DFT results

Formula	Symmetry	System	Functional	Bader charge of Os (on the site nearest the fault plane) [e]	Distance from Os to its nearest atom (on the site nearest the fault plane) [Å]	Bader charge of Os (far from the fault) [e]	Distance from Os to its nearest atom (far from the fault) [Å]	Relaxation volume (far from the fault) [Å³]
hexagonal Ru	P6_3/mmc, No. 194	Os replacing Ru at the peak of the γ-surface path for a 1/3[1-100] displacement on (0001)	r²SCAN	-0.14	2.622	-0.11	2.636	0.5